First-principles data

formula & symmetry & method & net magnetization [μB/atom] \\
\hline
tetragonal Hf5 Pd16 Sc1 Si7 & P4/mmm & r2SCAN meta-GGA & 0.00 \\